PBE predicts that a (100)-oriented surface of ordered PtGe0.5Si0.5 (No. 31) (9.1 Å film) has a density of states within about 0.2 eV of the Fermi level of 0.412 states/eV per atom.
r²SCAN predicts that IrPt2NiSi4 (Pm) has a density of states within about 0.4 eV of the Fermi level of 0.249 states/eV per atom.